AuCdSn2 [P-3m1] (+1.5% biaxial strain in the (10-10) plane) was studied in r²SCAN, where its density of states within about 0.2 eV of the Fermi energy equals 0.345 states/eV per atom.
Co1 Pt2 Si6 [#139] (lattice fixed to that of CoNi$_{2}$Si$_{6}$) was studied in SCAN, where its density of states within about 0.2 eV of the Fermi energy equals 0.121 states/eV per atom.
Within GGA-PBE, Si4 Ti1 Zr1 [#22] (under +3.38% shear between [010] and [100]) is found to have a density of states within about 0.2 eV of the Fermi energy of 0.366 states/eV per atom, a strain energy per atom of 5.321 meV/atom and a shear stress of 3.194 GPa.
MgGePBi [R3m] was studied in r²SCAN (remark: doubtful), where its density of states within about 0.2 eV of the Fermi energy equals 0.357 states/eV per atom.
As1 B2 N1 [#160] (lattice fixed to that of B$_{2}$NP) was studied in GGA-PBE, where its density of states within about 0.2 eV of the Fermi energy equals 0.078 states/eV per atom.
Within GGA-PBE, B8 Cr1 Fe1 [#10] (+1.5% strain applied along the [100] axis) is found to have a density of states within about 0.2 eV of the Fermi energy of 0.209 states/eV per atom.
As2 Ba1 Ni2 [#12] (under biaxial strain of +1.6% in the (001) plane, other dimensions fixed) was studied in r²SCAN, where its density of states within about 0.2 eV of the Fermi energy equals 0.652 states/eV per atom.
Within rVV10, PbSnSe2Te [R3m] is found to have a density of states within about 0.2 eV of the Fermi energy of 0.407 states/eV per atom.